Calculations on the tetragonal NiMnYGe2(100) surface in I-4m2 (4.0 Å slab) with r²SCAN yield a mean distance to the closest neighbouring atom of 2.510 Å, a slab thickness d between the centres of the outermost atoms of 3.455 Å and a min. internuclear distance of 2.332 Å.

Calculations on the (100) surface of Ca2PtO4 in Pbam (11.4 Å film) with HSE06 yield a mean distance to the closest neighbouring atom of 2.083 Å, a slab thickness d between the centres of the outermost atoms of 10.70 Å and a min. internuclear distance of 1.971 Å.

With PBEsol, we obtain for the monoclinic InAu8(100) surface in C2/m (8.6 Å slab) a mean distance to the closest neighbouring atom of 2.784 Å, a slab thickness d between the centres of the outermost atoms of 6.963 Å and a min. internuclear distance of 2.765 Å.

With r²SCAN, we obtain for the orthorhombic AlAg5(010) surface in Cmmm (18.1 Å slab) a mean distance to the closest neighbouring atom of 2.815 Å, a slab thickness d between the centres of the outermost atoms of 16.03 Å and a min. internuclear distance of 2.772 Å.

Calculations on the tetragonal Zn4MgSe5(100) surface in I-4 (13.5 Å slab) with HSE06 yield a mean distance to the closest neighbouring atom of 2.398 Å, a slab thickness d between the centres of the outermost atoms of 13.38 Å and a min. internuclear distance of 2.257 Å.

With r²SCAN, we obtain for the tetragonal Mo4WSi3(101) surface in I4/mcm (4.4 Å slab) a mean distance to the closest neighbouring atom of 2.523 Å, a slab thickness d between the centres of the outermost atoms of 2.791 Å and a min. internuclear distance of 2.453 Å.

Calculations on the hexagonal AlSr(10-10) surface in P6_3/mmc (3.9 Å slab) with PBEsol yield a mean distance to the closest neighbouring atom of 2.877 Å, a slab thickness d between the centres of the outermost atoms of 3.921 Å and a min. internuclear distance of 2.543 Å.

With r²SCAN, we obtain for the rhombohedral Au2Ca4Ge(10-11) surface in R-3m (4.3 Å slab) a mean distance to the closest neighbouring atom of 2.904 Å, a slab thickness d between the centres of the outermost atoms of 3.393 Å and a min. internuclear distance of 2.845 Å.

With r²SCAN, we obtain for the tetragonal RuWV(100) surface in P4/nmm (7.6 Å slab) a mean distance to the closest neighbouring atom of 2.470 Å, a slab thickness d between the centres of the outermost atoms of 5.938 Å and a min. internuclear distance of 2.293 Å.

Calculations on the orthorhombic Ga3In2As3Sb2(100) surface in Imm2 (6.3 Å slab) with r²SCAN yield a mean distance to the closest neighbouring atom of 2.533 Å, a slab thickness d between the centres of the outermost atoms of 5.011 Å and a min. internuclear distance of 2.430 Å.

Calculations on the tetragonal La3GeN(100) surface in P4/mbm (3.5 Å slab) with r²SCAN yield a mean distance to the closest neighbouring atom of 2.535 Å, a slab thickness d between the centres of the outermost atoms of 2.294 Å and a min. internuclear distance of 2.301 Å.

With r²SCAN, we obtain for the (100) surface of Ca2Pt2Sn in Immm (4.4 Å film) a mean distance to the closest neighbouring atom of 2.712 Å, a slab thickness d between the centres of the outermost atoms of 3.362 Å and a min. internuclear distance of 2.583 Å.

With PBEsol, we obtain for a (110)-oriented film of NiPtFe4 (≈8-Å-thick layer with the outermost Fe substituted by Ru, indices in the ordered crystal's lattice basis) a mean distance to the closest neighbouring atom of 2.496 Å, a distance between the outermost atomic planes of 6.548 Å and a substituent–host NN distance in the slab of 2.475 Å.

With PBEsol, we obtain for a (001) film of VFe2Pt2 (about 8 Å thick ({110} on the underlying tetragonal axes), with Ni for the outermost Pt) (remark: doubtful) a mean distance to the closest neighbouring atom of 2.444 Å, a distance between the outermost atomic planes of 6.938 Å and a substituent–host NN distance in the slab of 2.363 Å.

With HSE06+D3, we obtain for a sheet of CaSb2F12 in P-1 (1 layer) a mean distance to the closest neighbouring atom of 1.920 Å, a distance between the outermost atomic planes of 7.614 Å, a unit-cell parameter a of 5.302 Å and a length of lattice vector b of 5.768 Å.

With r²SCAN, we obtain for the rhombohedral Mo6Nb(0001) surface in R-3m (12.7 Å slab) a mean distance to the closest neighbouring atom of 2.648 Å, a slab thickness d between the centres of the outermost atoms of 11.44 Å and a min. internuclear distance of 2.511 Å.